amorphous SiO2 with 4.1 OH per nm², reaction O-H* + O-B(NMe2)2* → (O)2B(NMe2)* + HNMe2 (later ligand exchange; following O-H* + B(NMe2)3 → O-B(NMe2)2* + HNMe2; the grafted B is bonded to one O of the surface), 1.45 nm² cell / r2SCAN+rVV10 (remark: one patch of a glass that a learned potential made; so low a frequency is only rough) / TS imaginary frequency (lower bound) 112 cm-1
zinc-blende SiGe, Cr_Si center, an ordered alloy, charge -1, spin 3/2, about C3v symmetry, nucleus: Ge with 4 Si at 2.40 to 2.41 Å, 6.06 Å from the atom with the most spin, mean of 6 alike / HSE06 (remark: may be spin-contaminated) / site spin magnetisation (Voronoi-cell integration) -0.016 electrons / Ns↑ − Ns↓ in the atom's PAW sphere -0.002 electrons / Np↑ − Np↓ in the atom's PAW sphere -0.009 electrons / Nd↑ − Nd↓ in the atom's PAW sphere -0.001 electrons
wurtzite ZnO, technetium-for-zinc substitution, charge +3, spin 1, about C3v symmetry, nucleus: O with 4 Zn at 1.93 to 1.99 Å, 3.98 Å from the atom with the most spin, mean of 6 alike / HSE06 / ¹⁷O isotropic hyperfine coupling constant -1.24 MHz / A_dip(¹⁷O) (A∥ = A_iso + 2A_dip) -0.38 MHz / CQ(¹⁷O) -0.34 MHz / η 0.87 / site spin magnetisation (Voronoi-cell integration) 0.003 electrons / Np↑ − Np↓ in the atom's PAW sphere 0.003 electrons
Ta–F bond cleavage in TaF* on Si-terminated TaSi2(10-12) precovered to 2.6 SiCl per nm², A = 1.53 nm² / harmonic transition-state theory on r2SCAN+rVV10//rev-vdW-DF2 (remark: the same calculation in rev-vdW-DF2 missed its lab check on clean surfaces' barriers) / decadic logarithm of the forward rate coefficient in s⁻¹ at 200 °C -5.9 / decadic logarithm of the forward rate coefficient in s⁻¹ at 300 °C -2.7 / decadic logarithm of the forward rate coefficient in s⁻¹ at 400 °C -0.5 / log10 of the backward rate constant in site⁻¹ s⁻¹ at 300 °C and unit coverages 10.8
La/P co-substituted Pca2₁ HfO2 (La on 3.12% of cation sites, P on 3.12% of cation sites), stress-free, one Hf30LaPO64 SQS, monodomain, 1 = long axis, 3 = polarization direction with fluorite as the nonpolar reference / PBEsol (remark: not checked against measurements) / C11 335 GPa / C22 353 GPa / C33 353 GPa / C23 133 GPa / C13 114 GPa / C12 132 GPa
orthorhombic ZrSi2 [Cmcm], Pd_i center / optB86b-vdW on r2SCAN geometries (remark: not checked against measurements) / heat of solution of Pd from bulk palladium -0.04 eV
V2AlC [P63/mmc], Au migration by the vacancy mechanism, on Al's site, paired with a vacancy of Al / optB86b-vdW on r2SCAN geometries (remark: not checked against measurements; activation energies built on it missed their lab check) / in-plane migration barrier, (001) plane 0.70 eV / peak energy of the highest impurity–vacancy exchange step, measured from the most strongly bound impurity–vacancy pair 0.69 eV
the reaction SiH3CH3* → SiH2CH3* + H* on Si-terminated PtSi(011) (axes b < a < c) precovered with 5.1 F per nm², 1.58 nm² cell / harmonic transition-state theory on optB88-vdW//rev-vdW-DF2 (remark: the same calculation in rev-vdW-DF2 missed its lab check on clean surfaces' barriers; it may split as it lands) / decadic logarithm of the forward rate coefficient in s⁻¹ at 200 °C 7.7 / decadic logarithm of the forward rate coefficient in s⁻¹ at 300 °C 8.4 / decadic logarithm of the forward rate coefficient in s⁻¹ at 400 °C 9.0
a-InGaO (In:Ga = 2:1), O atom (bonded to 3 In and 1 Ga; 3.65 Å from the defect) at interstitial H (charge +1; as a hydroxyl; nearest metals In at 2.5 Å, Ga at 2.6 Å, In at 2.6 Å, Ga at 2.8 Å and In at 2.8 Å) / r²SCAN (remark: not checked against measurements; a learned potential made the glass; without the cell's charged background, about 0.2 eV higher per unit of positive charge; with the core hole its sign may differ) / O 1s binding energy shift in the initial-state approximation, relative to the O mean in the pristine film 0.55 eV / change in the atom's initial-state O 1s binding energy on introducing the defect 0.39 eV
atomic H on O-precovered Ru(10-15) (3.0 O/nm²), A = 1.35 nm² / optB88-vdW//rev-vdW-DF2 (remark: the same calculation in rev-vdW-DF2 missed its lab check on clean surfaces) / formation energy E_f with respect to gaseous H2 -0.53 eV / shift in adsorption energy vs. the clean surface (positive if weaker) 0.08 eV
tetragonal NbP [I4_1md], NbAs-type crystal, [001] tensile test, cell otherwise free to relax / r²SCAN (remark: this method missed its lab check) / ideal tensile strength σ_ideal at the first Cauchy stress maximum 36.7 GPa / ideal strength normalized by Young's modulus 0.168
surface reaction (CH3)2NNH2(ads) → CH3N(CH2)NH2(ads) + H(ads) on Mo(110) precovered with 2.3 ethylcyclopentadienyl groups per nm², A = 1.75 nm² / harmonic transition-state theory on optB88-vdW//rev-vdW-DF2 (remark: the same calculation in rev-vdW-DF2 missed its lab check on clean surfaces' barriers; may be too fast, as any rise to the separated fragments isn't counted) / decadic logarithm of the forward rate coefficient in s⁻¹ at 200 °C 3.3 / decadic logarithm of the forward rate coefficient in s⁻¹ at 300 °C 4.8 / decadic logarithm of the forward rate coefficient in s⁻¹ at 400 °C 5.9
bare 4H-SiC(11-20), C atom (bonded to 3 H and N; the lower in binding energy of 2 such) of intact adsorbed SiMe3(NMe2), coverage 0.93 per nm² / HSE06 ΔSCF on r2SCAN+rVV10 geometries (remark: its lab check passed, but had no case like this; at best metastable, as a reacted form is lower) / C 1s binding energy (referenced to the vacuum level of the adsorbate-free surface, calibrated to one measured line) 290.87 eV / carbon 1s core-electron binding energy shift (ΔCEBE) from the same level in the substrate 2.98 eV
vacancy-compensated Ho-doped Pca2₁ HfO2, Ho on 12.5% of cation sites and vacancies on 3.12% of O sites, zero external stress, random alloy modelled by one Hf28Ho4O62 SQS / r²SCAN (remark: not checked against measurements) / a-axis lattice constant 5.262 angstrom / lattice parameter b 5.068 angstrom / lattice parameter c 5.122 angstrom
adsorbate-free cubic-phase TaN(100) with structural distortion, F atom (bonded to Ta of the surface) of adsorbed atomic F, 0.65 nm⁻² coverage / r2SCAN ΔSCF on r2SCAN+rVV10 geometries (remark: not checked against measurements; the thin slab distorts; the surface is metastable, as it has a lower form; the slab is probably too thin, so it may be 0.4 eV off) / ΔBE(F 1s) vs. F bonded to H in HF(g) (adsorbate-free surface work function Φ added) -6.69 eV / F 1s BE shift, initial-state part (adsorbate-free surface WF added, reference: F bonded to H in gas-phase HF) -1.74 eV / F 1s BE shift due to final-state effects, referenced to F bound to H in HF vapor (WF of the adsorbate-free surface added to the BE) -4.95 eV
C2H6 adsorbed on Al-terminated Ni2Al3(10-11) / detailed balance with unit sticking on optB88-vdW//rev-vdW-DF2 (remark: the same calculation in rev-vdW-DF2 missed its lab check on binding energies) / log10 of the desorption rate constant in s⁻¹ at 200 °C 11.1 / log10 of the desorption rate constant in s⁻¹ at 300 °C 11.4 / log10 of the desorption rate constant in s⁻¹ at 400 °C 11.6